First-principles data

Crystal  Symmetry  System  Method  Result
Al2BP3  P3m1, #156  -  PBEsol on HSE06 bands + spin-orbit coupling  electron mobility at 300 K (mean over directions) 440.6 cm²/(V s); electron mobility at 300 K (in the basal plane) 404.9 cm²/(V s); electron mobility at 300 K (along c) 511.9 cm²/(V s); hole mobility at 300 K (mean over directions) 189.3 cm²/(V s); hole mobility at 300 K (in the basal plane) 253.1 cm²/(V s); hole mobility at 300 K (along c) 61.69 cm²/(V s)
AlAuZr  F-43m, #216  (001) plane strained biaxially by +2%  PBEsol on HSE06 bands + spin-orbit coupling  electron mobility at 300 K (mean over directions) 378.1 cm²/(V s); electron mobility at 300 K (in the strained plane, on average) 399.6 cm²/(V s); electron mobility at 300 K (normal to the strained plane) 335.2 cm²/(V s); hole mobility at 300 K (mean over directions) 977.1 cm²/(V s); hole mobility at 300 K (in the strained plane, on average) 889.3 cm²/(V s); hole mobility at 300 K (normal to the strained plane) 1153 cm²/(V s)